Simulation summary

Sr4Ga6O12S (space group I-43m) | SCAN+rVV10 | atomic volume 18.5 Å3/atom